r²SCAN predicts that Mn3Ni2Si (Fd-3m) (remark: metallic, and in good metals electrons carry most of the heat) has a ratio of bulk to shear moduli (K/G) of 1.51, a compressional wave velocity of 6.14 km s⁻¹, a speed of sound (transverse waves) of 3.64 km s⁻¹, a vm of 4.04 km s⁻¹, a ΘD of 515 K and a minimum phonon thermal conductivity of 1.4 W/mK.

r²SCAN predicts that Mn5Ru3 (Cmmm) (remark: metallic, and in good metals electrons carry most of the heat) has a ratio of bulk to shear moduli (K/G) of 1.79, a compressional wave velocity of 5.58 km s⁻¹, a speed of sound (transverse waves) of 3.15 km s⁻¹, a vm of 3.51 km s⁻¹, a ΘD of 438 K and a minimum phonon thermal conductivity of 1.2 W/mK.

r²SCAN gives Zr3Mn8Al (Cm) (remark: metallic, and in good metals electrons carry most of the heat) a ratio of bulk to shear moduli (K/G) of 1.13, a compressional wave velocity of 4.92 km s⁻¹, a speed of sound (transverse waves) of 3.13 km s⁻¹, a vm of 3.45 km s⁻¹, a ΘD of 407 K and a minimum phonon thermal conductivity of 0.98 W/mK.

r²SCAN predicts that orthorhombic-I ZrO2 (Pbca) has a ratio of bulk to shear moduli (K/G) of 2.20, a compressional wave velocity of 7.62 km s⁻¹, a speed of sound (transverse waves) of 4.06 km s⁻¹, a vm of 4.53 km s⁻¹, a ΘD of 592 K and a minimum phonon thermal conductivity of 1.7 W/mK. In the lab, ZrO2 (phase not stated) shows a longitudinal speed of sound of 7020 m/s (ceramic, sample density 5.70 g/cm3) and a transverse speed of sound of 3660 m/s, or 3.66 km/s (ceramic, sample density 5.70 g/cm3).

r²SCAN predicts that Zn4Ta2O9 (P-1) has a ratio of bulk to shear moduli (K/G) of 2.52, a compressional wave velocity of 5.36 km s⁻¹, a speed of sound (transverse waves) of 2.73 km s⁻¹, a vm of 3.06 km s⁻¹, a ΘD of 402 K and a minimum phonon thermal conductivity of 1.2 W/mK.

r2SCAN+rVV10 predicts that Ga2SiTe (I-42d) has a ratio of bulk to shear moduli (K/G) of 1.66, a compressional wave velocity of 4.72 km s⁻¹, a speed of sound (transverse waves) of 2.73 km s⁻¹, a vm of 3.03 km s⁻¹, a ΘD of 306 K and a minimum phonon thermal conductivity of 0.65 W/mK.

r2SCAN+rVV10 predicts that C4H4O6Pb (P2_12_12_1) has a ratio of bulk to shear moduli (K/G) of 1.80, a compressional wave velocity of 4.01 km s⁻¹, a speed of sound (transverse waves) of 2.26 km s⁻¹, a vm of 2.52 km s⁻¹, a ΘD of 353 K and a minimum phonon thermal conductivity of 1.1 W/mK.

r²SCAN gives Mg3NbPt12 (P4/mmm) (remark: metallic, and in good metals electrons carry most of the heat) a ratio of bulk to shear moduli (K/G) of 2.31, a compressional wave velocity of 4.51 km s⁻¹, a speed of sound (transverse waves) of 2.36 km s⁻¹, a vm of 2.64 km s⁻¹, a ΘD of 317 K and a minimum phonon thermal conductivity of 0.83 W/mK.

r2SCAN+rVV10 gives C3H14Cl5N (Cc) a ratio of bulk to shear moduli (K/G) of 2.09, a compressional wave velocity of 3.22 km s⁻¹, a speed of sound (transverse waves) of 1.74 km s⁻¹, a vm of 1.94 km s⁻¹, a ΘD of 253 K and a minimum phonon thermal conductivity of 0.71 W/mK.

r²SCAN gives LiBaGdO3 (Cmcm) a ratio of bulk to shear moduli (K/G) of 2.25, a compressional wave velocity of 4.85 km s⁻¹, a speed of sound (transverse waves) of 2.56 km s⁻¹, a vm of 2.87 km s⁻¹, a ΘD of 346 K and a minimum phonon thermal conductivity of 0.91 W/mK.

r²SCAN predicts that Y6As3P2Se (C2/m) (remark: metallic, and in good metals electrons carry most of the heat) has a ratio of bulk to shear moduli (K/G) of 1.42, a compressional wave velocity of 5.65 km s⁻¹, a speed of sound (transverse waves) of 3.41 km s⁻¹, a vm of 3.77 km s⁻¹, a ΘD of 389 K and a minimum phonon thermal conductivity of 0.83 W/mK.

r²SCAN predicts that VMn11Ga2Al2 (R-3m) (remark: metallic, and in good metals electrons carry most of the heat) has a ratio of bulk to shear moduli (K/G) of 1.70, a compressional wave velocity of 5.25 km s⁻¹, a speed of sound (transverse waves) of 3.02 km s⁻¹, a vm of 3.35 km s⁻¹, a ΘD of 409 K and a minimum phonon thermal conductivity of 1.1 W/mK.

r²SCAN gives BaYCuS3 (Cmcm) a ratio of bulk to shear moduli (K/G) of 1.89, a compressional wave velocity of 4.65 km s⁻¹, a speed of sound (transverse waves) of 2.59 km s⁻¹, a vm of 2.88 km s⁻¹, a ΘD of 301 K and a minimum phonon thermal conductivity of 0.67 W/mK.

r²SCAN predicts that SrBe3O4 (P-62c) has a ratio of bulk to shear moduli (K/G) of 1.74, a compressional wave velocity of 8.45 km s⁻¹, a speed of sound (transverse waves) of 4.82 km s⁻¹, a vm of 5.36 km s⁻¹, a ΘD of 737 K and a minimum phonon thermal conductivity of 2.1 W/mK.

r²SCAN gives SrPd2GeSi (I4mm) (remark: metallic, and in good metals electrons carry most of the heat) a ratio of bulk to shear moduli (K/G) of 2.21, a compressional wave velocity of 4.59 km s⁻¹, a speed of sound (transverse waves) of 2.44 km s⁻¹, a vm of 2.73 km s⁻¹, a ΘD of 303 K and a minimum phonon thermal conductivity of 0.74 W/mK.

r2SCAN+rVV10 gives C8H8N2S (P-1) a ratio of bulk to shear moduli (K/G) of 1.99, a compressional wave velocity of 3.66 km s⁻¹, a speed of sound (transverse waves) of 2.01 km s⁻¹, a vm of 2.24 km s⁻¹, a ΘD of 311 K and a minimum phonon thermal conductivity of 0.93 W/mK.

r²SCAN gives MnAu8Al2 (P-1) (remark: metallic, and in good metals electrons carry most of the heat) a ratio of bulk to shear moduli (K/G) of 4.96, a compressional wave velocity of 3.32 km s⁻¹, a speed of sound (transverse waves) of 1.32 km s⁻¹, a vm of 1.50 km s⁻¹, a ΘD of 172 K and a minimum phonon thermal conductivity of 0.50 W/mK.

r2SCAN+rVV10 gives C18H10BrFNNiS10 (P1) a ratio of bulk to shear moduli (K/G) of 2.16, a compressional wave velocity of 3.17 km s⁻¹, a speed of sound (transverse waves) of 1.69 km s⁻¹, a vm of 1.89 km s⁻¹, a ΘD of 232 K and a minimum phonon thermal conductivity of 0.62 W/mK.

r²SCAN gives Y3Mg3PtCuGa (P-6) (remark: metallic, and in good metals electrons carry most of the heat) a ratio of bulk to shear moduli (K/G) of 2.48, a compressional wave velocity of 4.36 km s⁻¹, a speed of sound (transverse waves) of 2.23 km s⁻¹, a vm of 2.50 km s⁻¹, a ΘD of 266 K and a minimum phonon thermal conductivity of 0.63 W/mK.

r²SCAN predicts that La4Mg3Zn (P4/mmm) (remark: metallic, and in good metals electrons carry most of the heat) has a ratio of bulk to shear moduli (K/G) of 1.79, a compressional wave velocity of 3.68 km s⁻¹, a speed of sound (transverse waves) of 2.08 km s⁻¹, a vm of 2.32 km s⁻¹, a ΘD of 222 K and a minimum phonon thermal conductivity of 0.45 W/mK.

r²SCAN gives ScMn5Al7 (Imm2) (remark: metallic, and in good metals electrons carry most of the heat) a ratio of bulk to shear moduli (K/G) of 1.24, a compressional wave velocity of 6.55 km s⁻¹, a speed of sound (transverse waves) of 4.08 km s⁻¹, a vm of 4.50 km s⁻¹, a ΘD of 541 K and a minimum phonon thermal conductivity of 1.3 W/mK.

r²SCAN predicts that YTiAsO (P4/nmm) (remark: metallic, and in good metals electrons carry most of the heat) has a ratio of bulk to shear moduli (K/G) of 2.00, a compressional wave velocity of 5.38 km s⁻¹, a speed of sound (transverse waves) of 2.95 km s⁻¹, a vm of 3.29 km s⁻¹, a ΘD of 377 K and a minimum phonon thermal conductivity of 0.93 W/mK.

r²SCAN predicts that Nb2GaN (P6_3/mmc) (remark: metallic, and in good metals electrons carry most of the heat) has a ratio of bulk to shear moduli (K/G) of 1.93, a compressional wave velocity of 6.66 km s⁻¹, a speed of sound (transverse waves) of 3.69 km s⁻¹, a vm of 4.11 km s⁻¹, a ΘD of 510 K and a minimum phonon thermal conductivity of 1.4 W/mK.

r²SCAN predicts that Cd2Ge3O8 (C2/m) has a ratio of bulk to shear moduli (K/G) of 2.96, a compressional wave velocity of 6.11 km s⁻¹, a speed of sound (transverse waves) of 2.95 km s⁻¹, a vm of 3.31 km s⁻¹, a ΘD of 439 K and a minimum phonon thermal conductivity of 1.3 W/mK.